Relaxed structures from a DFT study of C on Ga's site at the Ga core of the perfect 60° dislocation in GaAs (F-43m)

They can include metastable forms and reference structures, such as a clean host or a free molecule. Learned potentials proposed many of the starting structures, and made any amorphous part.

The defect in the dipole's cell (As288CGa287, net moment 1 μB), relaxed in r2SCAN:
576
Lattice="18.9511 -19.7375 -0.8986 22.6495 19.7375 0.508 0 0 16.0337" pbc="T T T"
As 24.918 -0.406 -0.189
Ga 27.158 0.535 -0.228
As 23.048 -3.69 0.018
Ga 18.346 -2.882 0.001
Ga 25.358 -2.843 0.025
Ga 23.199 -6.155 0.143
As 16.108 -3.758 0.087
As 20.635 -16.861 0.209
Ga 23.018 -16.025 0.207
As 23.188 -13.556 0.236
As 25.611 -10.267 0.23
Ga 20.934 -9.445 0.223
As 20.89 -6.983 0.164
As 27.968 -6.906 0.204
Ga 16.271 -6.2 0.224
As 30.358 -3.429 0.173
Ga 16.103 -16.04 0.268
As 16.269 -13.586 0.327
Ga 25.553 -12.762 0.253
Ga 18.576 -12.741 0.266
As 18.628 -10.284 0.267
Ga 27.956 -9.431 0.272
Ga 30.307 -5.987 0.271
Ga 14.062 -9.493 0.386
As 14.013 -7.068 0.39
Ga 11.648 -3.021 0.417
As 11.139 -0.646 0.386
As 11.776 -10.311 0.512
Ga 32.87 -2.745 0.47
Ga 9.478 -6.373 0.621
As 7.165 -7.053 0.726
As 9.474 -3.99 0.745
As 40.401 -0.436 0.666
As 33.413 -0.32 0.717
Ga 35.843 0.435 0.7
As 36.437 2.853 0.834
Ga 5.169 -2.859 0.876
Ga 1.18 0.441 1.049
Ga 32.123 3.928 1.016
Ga 34.424 7.016 0.962
As 5.704 -0.442 1.072
Ga 8.132 0.328 1.068
As 8.82 2.742 1.138
As 32.103 6.322 1.063
Ga 29.817 10.277 1.167
As 29.924 2.924 1.301
Ga 11.357 3.449 1.266
As 11.315 6.002 1.25
Ga 13.652 6.922 1.327
Ga 27.571 7.062 1.254
As 13.659 9.445 1.274
As 27.529 9.484 1.263
Ga 16.003 10.273 1.348
Ga 25.333 13.586 1.342
Ga 25.451 3.753 1.426
As 18.407 6.152 1.41
As 25.316 6.194 1.362
Ga 20.712 6.984 1.408
As 20.67 9.445 1.377
Ga 22.974 10.283 1.354
As 23.028 12.739 1.38
As 16.064 12.761 1.35
Ga 18.423 13.559 1.394
As 25.502 16.039 1.419
As 14.453 -0.545 1.547
As 16.257 2.833 1.464
As 23.22 2.862 1.513
Ga 18.559 3.686 1.495
As 18.612 16.022 1.455
Ga 20.986 16.863 1.465
Ga 16.684 0.384 1.669
Ga 23.653 0.426 1.743
As 21.392 -0.436 1.754
As 28.665 -0.078 1.814
C 30.229 1.082 1.885
As 19.535 -3.714 2.025
Ga 21.812 -2.877 1.987
As 26.7 -3.536 2.063
Ga 14.939 -2.931 2.073
Ga 29.085 -2.63 2.126
Ga 19.527 -16.02 2.22
Ga 22.044 -12.722 2.24
As 22.109 -10.25 2.228
Ga 24.444 -9.421 2.223
As 17.427 -7.016 2.227
As 24.432 -6.929 2.16
Ga 19.706 -6.17 2.158
Ga 26.768 -6.058 2.182
As 17.185 -16.885 2.256
As 19.711 -13.559 2.261
Ga 15.161 -12.744 2.343
As 29.12 -10.315 2.293
Ga 17.481 -9.464 2.275
As 31.481 -6.886 2.304
As 15.194 -10.306 2.374
Ga 12.875 -6.267 2.411
Ga 33.855 -6.113 2.448
As 12.756 -3.854 2.399
Ga 10.642 -9.526 2.539
As 33.994 -3.629 2.499
As 10.618 -7.127 2.597
Ga 36.427 -2.865 2.562
Ga 32.15 0.782 2.551
As 36.916 -0.431 2.685
Ga 39.314 0.421 2.677
Ga 6.077 -6.21 2.755
Ga 8.463 -3.098 2.792
As 6.16 -3.778 2.854
Ga 35.414 3.755 2.851
As 35.515 6.184 2.943
As 2.259 -0.417 3.044
As 33.112 3.022 2.988
As 9.05 -0.73 3.095
Ga 4.641 0.435 3.074
As 5.199 2.863 3.106
Ga 7.65 3.619 3.137
Ga 30.995 7.111 3.097
As 30.967 9.512 3.148
Ga 28.755 3.891 3.249
As 7.759 6.113 3.161
As 28.723 6.299 3.241
Ga 10.139 6.891 3.233
As 12.67 2.703 3.309
Ga 12.49 10.321 3.257
Ga 26.398 10.301 3.282
As 26.429 12.737 3.328
Ga 13.15 0.232 3.428
As 26.584 2.936 3.449
Ga 14.991 3.635 3.425
As 14.88 6.121 3.355
As 21.884 6.162 3.417
Ga 17.207 6.966 3.4
Ga 24.161 7.011 3.37
As 17.181 9.444 3.361
As 24.114 9.459 3.352
Ga 19.509 10.265 3.381
As 19.572 12.73 3.395
Ga 21.901 13.565 3.393
Ga 24.428 16.887 3.438
As 19.773 2.858 3.524
Ga 22.045 3.707 3.498
As 22.093 16.022 3.457
As 17.913 -0.445 3.721
Ga 20.175 0.412 3.714
Ga 27.144 0.548 3.717
As 24.908 -0.406 3.765
As 23.047 -3.69 4.017
Ga 18.347 -2.88 4.007
Ga 25.355 -2.842 4.019
Ga 23.199 -6.155 4.146
As 16.11 -3.754 4.095
As 20.635 -16.862 4.215
Ga 23.018 -16.025 4.212
As 23.188 -13.556 4.242
As 25.611 -10.267 4.237
Ga 20.933 -9.445 4.228
As 20.89 -6.983 4.168
As 27.966 -6.905 4.212
Ga 16.274 -6.195 4.231
As 30.353 -3.434 4.205
Ga 16.097 -16.04 4.267
As 16.265 -13.585 4.331
Ga 25.553 -12.762 4.258
Ga 18.573 -12.74 4.27
As 18.627 -10.283 4.273
Ga 27.955 -9.431 4.275
Ga 30.305 -5.992 4.276
Ga 14.071 -9.482 4.394
As 14.018 -7.059 4.398
Ga 11.649 -3.021 4.425
As 11.141 -0.646 4.394
As 11.787 -10.292 4.52
Ga 32.842 -2.701 4.487
Ga 9.479 -6.372 4.629
As 33.249 -0.24 4.587
Ga 35.755 0.458 4.645
As 7.166 -7.051 4.734
As 40.403 -0.438 4.663
As 9.475 -3.989 4.753
As 36.425 2.857 4.836
Ga 5.17 -2.859 4.884
Ga 32.121 3.966 5.022
Ga 34.441 7.039 4.971
As 5.704 -0.442 5.08
Ga 8.133 0.328 5.077
Ga 1.182 0.439 5.053
As 8.82 2.742 5.146
As 32.129 6.355 5.077
As 29.89 3.124 5.224
Ga 29.818 10.279 5.175
Ga 11.358 3.449 5.274
As 11.316 6.002 5.258
Ga 13.653 6.923 5.335
Ga 27.564 7.074 5.264
As 13.659 9.445 5.282
As 27.526 9.494 5.272
Ga 25.334 13.586 5.349
As 18.408 6.152 5.418
As 25.313 6.198 5.374
Ga 20.713 6.984 5.417
As 20.671 9.445 5.386
Ga 16.003 10.273 5.356
Ga 22.975 10.283 5.363
As 23.029 12.739 5.388
As 16.065 12.762 5.355
Ga 18.424 13.559 5.401
As 25.503 16.038 5.426
As 16.257 2.833 5.472
As 23.21 2.863 5.522
Ga 18.559 3.686 5.503
Ga 25.436 3.757 5.451
As 18.611 16.023 5.457
Ga 20.985 16.861 5.468
As 14.453 -0.544 5.555
Ga 16.684 0.385 5.676
Ga 23.661 0.429 5.728
As 21.397 -0.435 5.752
As 28.277 -0.356 5.798
As 19.536 -3.712 6.031
Ga 21.814 -2.876 5.991
As 26.615 -3.651 6.073
Ga 14.94 -2.93 6.081
Ga 28.959 -2.768 6.134
Ga 19.521 -16.025 6.223
Ga 22.035 -12.734 6.247
As 22.095 -10.267 6.235
Ga 24.425 -9.45 6.232
As 17.431 -7.011 6.234
As 24.396 -6.973 6.168
Ga 19.71 -6.167 6.165
Ga 26.722 -6.131 6.195
Ga 30.239 0.926 6.159
As 17.178 -16.887 6.256
As 19.703 -13.565 6.267
As 29.119 -10.313 6.299
Ga 17.488 -9.458 6.283
As 31.48 -6.883 6.312
Ga 15.179 -12.729 6.353
As 15.203 -10.294 6.382
Ga 12.877 -6.265 6.42
Ga 33.854 -6.106 6.447
As 12.756 -3.852 6.408
Ga 10.644 -9.521 6.548
As 34.005 -3.616 6.484
As 10.619 -7.123 6.606
Ga 36.434 -2.854 6.562
As 36.884 -0.415 6.634
Ga 39.295 0.422 6.656
Ga 6.078 -6.209 6.764
Ga 8.464 -3.097 6.8
Ga 32.548 0.728 6.787
As 6.161 -3.777 6.863
Ga 35.452 3.789 6.867
As 2.26 -0.419 7.049
As 33.165 3.081 6.99
As 35.538 6.211 6.953
As 9.051 -0.729 7.104
Ga 4.641 0.434 7.081
As 5.198 2.863 7.112
Ga 7.649 3.619 7.144
Ga 30.996 7.118 7.105
Ga 28.751 3.931 7.219
As 7.758 6.113 7.168
Ga 10.138 6.892 7.24
As 30.969 9.519 7.158
As 12.671 2.703 7.317
As 28.712 6.332 7.263
Ga 12.49 10.322 7.265
Ga 26.396 10.306 7.294
As 26.429 12.741 7.338
Ga 13.152 0.232 7.438
Ga 14.992 3.634 7.433
As 14.881 6.121 7.364
As 21.884 6.161 7.427
Ga 17.209 6.966 7.408
Ga 24.161 7.014 7.382
As 17.182 9.444 7.368
As 24.114 9.461 7.362
Ga 19.511 10.264 7.39
As 19.573 12.73 7.402
Ga 21.902 13.565 7.402
Ga 24.43 16.884 7.447
As 19.769 2.857 7.534
As 26.596 2.92 7.452
Ga 22.039 3.705 7.511
As 22.093 16.023 7.463
As 17.915 -0.446 7.726
Ga 20.178 0.411 7.717
Ga 27.039 0.5 7.743
As 24.824 -0.432 7.796
As 23.025 -3.708 8.03
Ga 18.348 -2.88 8.014
Ga 25.329 -2.869 8.033
As 16.11 -3.753 8.103
As 20.631 -16.862 8.22
Ga 23.015 -16.027 8.219
As 25.607 -10.275 8.246
Ga 20.93 -9.452 8.238
As 20.88 -6.991 8.179
As 27.961 -6.92 8.222
Ga 16.276 -6.194 8.239
Ga 23.187 -6.171 8.157
As 30.341 -3.436 8.205
Ga 16.115 -16.037 8.28
As 16.274 -13.583 8.342
As 23.185 -13.56 8.25
Ga 25.551 -12.767 8.267
Ga 18.578 -12.741 8.281
As 18.626 -10.285 8.282
Ga 27.954 -9.44 8.286
Ga 30.303 -5.993 8.286
Ga 14.074 -9.48 8.402
As 14.019 -7.057 8.406
Ga 11.65 -3.019 8.434
As 11.141 -0.644 8.404
As 11.789 -10.288 8.529
Ga 32.88 -2.744 8.496
Ga 9.48 -6.37 8.639
As 7.166 -7.05 8.745
As 40.392 -0.431 8.653
As 33.507 -0.326 8.727
Ga 35.907 0.442 8.696
As 9.475 -3.988 8.763
As 36.455 2.866 8.849
Ga 5.169 -2.86 8.893
Ga 32.136 3.97 9.027
Ga 34.445 7.044 8.979
As 5.702 -0.442 9.088
Ga 8.131 0.327 9.085
Ga 1.174 0.44 9.051
As 32.132 6.358 9.082
As 8.819 2.742 9.155
As 29.896 3.125 9.194
Ga 29.818 10.281 9.186
Ga 11.357 3.449 9.282
As 11.315 6.002 9.266
Ga 13.652 6.922 9.343
Ga 27.556 7.088 9.282
As 13.659 9.445 9.29
As 27.523 9.504 9.288
Ga 25.442 3.746 9.445
As 18.409 6.151 9.428
As 25.312 6.191 9.383
Ga 20.714 6.983 9.427
As 20.672 9.445 9.396
Ga 16.003 10.276 9.36
Ga 22.976 10.285 9.375
As 23.029 12.74 9.398
As 16.063 12.766 9.357
Ga 18.423 13.562 9.405
Ga 25.336 13.582 9.364
As 25.502 16.036 9.437
As 16.258 2.833 9.483
As 23.21 2.861 9.532
Ga 18.56 3.685 9.514
As 18.614 16.028 9.457
Ga 20.987 16.866 9.474
As 14.458 -0.544 9.565
Ga 16.691 0.384 9.687
As 21.369 -0.442 9.772
As 28.274 -0.358 9.795
Ga 23.621 0.423 9.757
As 19.528 -3.717 10.043
Ga 21.803 -2.883 10.005
As 26.61 -3.657 10.081
Ga 14.942 -2.93 10.091
Ga 28.953 -2.771 10.137
Ga 30.269 0.904 10.069
Ga 19.529 -16.024 10.236
As 22.094 -10.269 10.245
Ga 24.425 -9.454 10.241
As 17.427 -7.014 10.244
As 24.393 -6.978 10.178
Ga 19.705 -6.172 10.176
Ga 26.72 -6.137 10.202
As 17.193 -16.884 10.272
As 19.707 -13.565 10.278
Ga 22.037 -12.735 10.257
As 29.119 -10.32 10.309
Ga 17.487 -9.46 10.292
As 31.479 -6.889 10.321
Ga 15.181 -12.73 10.361
As 15.202 -10.296 10.391
Ga 12.877 -6.265 10.429
As 12.758 -3.852 10.417
Ga 33.857 -6.127 10.461
As 34.019 -3.645 10.505
Ga 10.644 -9.521 10.557
As 10.62 -7.123 10.616
Ga 36.453 -2.866 10.575
As 36.974 -0.436 10.685
Ga 39.348 0.42 10.684
Ga 6.077 -6.21 10.774
Ga 8.463 -3.098 10.81
Ga 32.574 0.725 10.771
As 6.159 -3.778 10.873
Ga 35.46 3.787 10.874
As 33.171 3.08 10.996
As 35.54 6.209 10.96
As 9.049 -0.73 11.113
As 2.248 -0.413 11.056
Ga 4.634 0.435 11.088
As 5.195 2.862 11.121
Ga 30.999 7.114 11.111
Ga 7.647 3.618 11.153
Ga 28.755 3.915 11.213
As 7.757 6.111 11.177
Ga 10.137 6.888 11.25
As 30.969 9.516 11.167
As 12.669 2.703 11.326
As 28.719 6.317 11.264
Ga 12.488 10.317 11.273
Ga 26.401 10.294 11.318
Ga 13.151 0.231 11.446
Ga 14.991 3.634 11.442
As 14.88 6.121 11.372
As 21.887 6.16 11.438
Ga 17.207 6.967 11.415
Ga 24.164 7.011 11.39
As 17.18 9.446 11.375
As 24.115 9.459 11.373
Ga 19.509 10.267 11.397
As 19.57 12.734 11.409
As 26.43 12.733 11.355
Ga 21.899 13.569 11.41
As 19.773 2.857 11.546
As 26.597 2.914 11.453
Ga 22.045 3.704 11.522
As 22.091 16.028 11.47
Ga 24.427 16.889 11.454
As 17.916 -0.446 11.745
Ga 20.179 0.411 11.744
Ga 27.044 0.496 11.747
As 24.828 -0.435 11.804
As 23.024 -3.709 12.04
Ga 18.348 -2.881 12.028
Ga 25.329 -2.872 12.043
As 16.11 -3.754 12.114
As 20.635 -16.861 12.234
Ga 23.017 -16.027 12.231
Ga 20.93 -9.453 12.248
As 20.88 -6.992 12.188
As 27.962 -6.921 12.229
Ga 23.186 -6.172 12.166
As 30.344 -3.437 12.207
Ga 16.116 -16.037 12.291
As 23.186 -13.559 12.261
Ga 25.551 -12.767 12.277
Ga 18.577 -12.742 12.291
As 18.625 -10.286 12.292
As 25.608 -10.275 12.255
Ga 27.954 -9.44 12.295
Ga 16.275 -6.195 12.25
Ga 30.304 -5.994 12.294
As 16.273 -13.583 12.352
Ga 14.072 -9.482 12.412
As 14.018 -7.06 12.416
Ga 11.649 -3.021 12.443
As 11.14 -0.646 12.412
As 11.788 -10.293 12.537
Ga 32.886 -2.749 12.502
Ga 9.478 -6.374 12.648
As 40.408 -0.434 12.69
As 33.523 -0.333 12.714
Ga 35.92 0.44 12.7
As 7.165 -7.055 12.753
As 9.474 -3.991 12.771
Ga 5.167 -2.858 12.901
As 36.454 2.864 12.859
Ga 32.137 3.96 13.035
Ga 34.444 7.039 12.986
As 5.699 -0.44 13.095
Ga 8.129 0.327 13.093
Ga 1.183 0.441 13.074
As 32.132 6.35 13.089
As 8.817 2.742 13.163
As 29.905 3.093 13.183
Ga 29.817 10.275 13.195
Ga 11.356 3.448 13.291
As 11.314 6.002 13.276
Ga 27.582 7.035 13.31
As 13.658 9.444 13.3
As 27.534 9.466 13.306
Ga 25.453 3.75 13.448
As 18.406 6.153 13.435
As 25.318 6.191 13.392
Ga 13.651 6.922 13.352
Ga 20.712 6.985 13.434
As 20.669 9.446 13.403
Ga 16.003 10.27 13.371
Ga 22.973 10.285 13.381
As 23.026 12.742 13.405
As 16.066 12.757 13.372
Ga 18.425 13.557 13.418
Ga 25.332 13.589 13.369
As 25.499 16.041 13.444
As 16.257 2.832 13.491
As 23.223 2.86 13.543
Ga 18.559 3.686 13.522
As 18.62 16.022 13.476
Ga 20.992 16.865 13.487
As 14.453 -0.546 13.573
Ga 16.683 0.383 13.697
As 21.403 -0.434 13.794
As 28.277 -0.364 13.799
Ga 23.668 0.427 13.787
Ga 21.814 -2.877 14.019
Ga 30.295 0.861 14.017
As 19.536 -3.713 14.054
As 26.614 -3.655 14.089
Ga 14.939 -2.932 14.1
Ga 28.958 -2.772 14.139
Ga 19.526 -16.024 14.248
Ga 24.425 -9.45 14.249
As 24.395 -6.974 14.187
Ga 19.709 -6.168 14.187
Ga 26.721 -6.133 14.208
As 17.186 -16.886 14.285
As 19.705 -13.565 14.288
Ga 22.037 -12.734 14.266
As 22.095 -10.267 14.254
As 29.119 -10.314 14.32
Ga 17.486 -9.46 14.302
As 17.43 -7.013 14.254
As 31.48 -6.884 14.33
Ga 15.176 -12.734 14.371
As 15.201 -10.299 14.401
Ga 12.874 -6.269 14.438
As 12.755 -3.855 14.426
Ga 33.859 -6.124 14.471
As 34.02 -3.642 14.516
Ga 10.64 -9.529 14.565
As 10.617 -7.13 14.624
Ga 36.447 -2.864 14.586
As 36.933 -0.43 14.718
Ga 39.324 0.42 14.706
Ga 32.577 0.696 14.747
Ga 6.076 -6.209 14.78
Ga 8.462 -3.098 14.817
As 6.159 -3.778 14.879
Ga 35.447 3.781 14.884
As 33.158 3.058 15.004
As 35.534 6.202 14.969
As 9.048 -0.73 15.12
As 2.258 -0.415 15.072
Ga 4.64 0.435 15.101
As 5.198 2.863 15.132
Ga 30.994 7.106 15.116
Ga 7.649 3.62 15.163
As 7.758 6.113 15.188
As 30.965 9.507 15.175
As 12.669 2.703 15.334
Ga 28.807 3.797 15.264
As 28.747 6.232 15.301
Ga 10.138 6.891 15.26
Ga 12.489 10.321 15.283
Ga 26.398 10.301 15.311
As 14.879 6.121 15.381
As 21.884 6.161 15.443
Ga 17.207 6.966 15.425
Ga 24.161 7.011 15.396
As 17.18 9.444 15.386
As 24.114 9.459 15.377
Ga 19.508 10.265 15.407
As 19.571 12.731 15.421
As 26.428 12.738 15.355
Ga 21.9 13.567 15.42
Ga 13.149 0.231 15.454
As 26.6 2.918 15.463
Ga 14.99 3.634 15.45
Ga 22.046 3.705 15.527
As 22.091 16.025 15.484
Ga 24.427 16.888 15.465
As 19.773 2.857 15.552
As 17.913 -0.447 15.749
Ga 20.175 0.411 15.746
